compound & symmetry & method & computed smallest direct gap [eV] \\
\hline
monoclinic Sn2MgI6 & C2/m & rev-vdW-DF2 & 2.226 \\